MnScSi in P6̄2m
functional: r²SCAN
field gradient Vzz (Sc): -0.80 ×10²¹ V/m²
field gradient's asymmetry (Sc): 0.45
quadrupole coupling size (Sc): 4.23 MHz
highest NQR line (Sc): 0.888 MHz
field gradient Vzz (Mn): 2.35 ×10²¹ V/m²
field gradient's asymmetry (Mn): 0.78

MnO₄S in C2/c
functional: HSE
sizes of the largest moments within atomic spheres (Mn): 4.24 μB
expt.: MnO4S (orthorhombic, Cmcm): ordered moment 4.8 μB (for Mn, 4.2 K)

Hf₃Ru₄Ta in P4/mmm
functional: r²SCAN
nearest neighbours (Ta–Ru): 2.74 Å
nearest neighbours (Hf–Ru): 2.78 Å

CoLa₃ in Pnma
functional: r²SCAN
mean Bader basin volume (La): 31.4 Å³
mean Bader basin volume (Co): 25.5 Å³

AgGe₄Sr₂Zn₃ in P4̄m2
functional: r²SCAN
shear modulus: 33.0 GPa
Young's modulus: 84.8 GPa
Poisson ratio: 0.28
density: 6.21 g/cm³
hydrostatic bulk modulus: 65.0 GPa
universal anisotropy index: 0.10

C16H16ClNO2 in P-1
functional: r²SCAN+rVV10 shifted to the HSE06 gap
refractive index at long wavelengths: 1.80
electronic permittivity: 3.23
refractive index at 589 nm: 1.85
birefringence at long wavelengths: 0.395
birefringence at 589 nm: 0.456
Abbe number: 18

Ag6Ge2O7 in P21
functional: r²SCAN
energy above hull: 17 meV/atom
cohesive energy: 3.80 eV/atom
density: 6.89 g/cm³

Ca₂Ga₁₂Ir in P4/mmm
functional: r²SCAN
mean Bader basin volume (Ca): 14.6 Å³
mean Bader basin volume (Ir): 23.2 Å³
mean Bader basin volume (Ga): 19.6 Å³

CGaTi₃ in Cmcm
functional: r²SCAN
mean interband ε2 from 800 to 2500 nm: 18

ordered PdTe₁.₅Se₀.₅ in C2/m
functional: r²SCAN+rVV10
electrons per atom (filled shells, Se 4p): 4.3
band centre from the Fermi level (filled shells, Se 4p): -3.45 eV

NaCl-type AmN
functional: r²SCAN
colour CIELAB (L*): 53
colour CIELAB (a*): 1
colour CIELAB (b*): -11
colour CIELAB (C*): 11

Sc5Zr4Zn in P4/mmm
functional: r²SCAN
interband ε2 (0.5 eV): 99
interband ε2 (0.75 eV): 56
interband ε2 (1 eV): 38
interband ε2 (1.25 eV): 28
interband ε2 (1.5 eV): 21
interband ε2 (2 eV): 17

FePt₃Ti in C2/c
functional: r²SCAN
resistivity times mean free path along worst axis: 22.5 ×10⁻¹⁶ Ω m²
spin polarisation of current: -9 %

Tl2TiF6 in P-3m1
functional: r²SCAN
electrons per atom (filled shells, Tl 6s): 1.9
band centre from the valence band top (filled shells, Tl 6s): -1.25 eV
electrons per atom (filled shells, Tl 6p): 0.4
band centre from the valence band top (filled shells, Tl 6p): -3.06 eV
electrons per atom (filled shells, Ti 3d): 1.7
band centre from the valence band top (filled shells, Ti 3d): -3.77 eV

CaCuHoSSe₂ in Cmcm
functional: r²SCAN
remark: 4f levels left out
energy above hull: 0.0 meV/atom
density: 5.81 g/cm³

BiPSr₃ in Pnma
functional: r²SCAN+rVV10
elastic constant (C44): 16.4 GPa
elastic constant (C55): 22.0 GPa
elastic constant (C66): 21.1 GPa